Computed values

S-doped (10-12)[1-210] symmetric tilt GB in hcp Ru, one impurity atom per 0.69 nm²; RPBE (remark: the same calculation in r2SCAN missed its lab check); segregation energy from a substitutional site in bulk Ru (negative if bound) (most stable site) -1.32 eV
F2 adsorbed on the Ir(111)(2×2)-O surface with O in fcc hollows at 1/4 ML, coverage 0.98 per nm², reacted: split into 2 × F (on Ir), 1 F-F bond opened; RPBE; shortest bond from adsorbate F to surface Ir 1.97 Å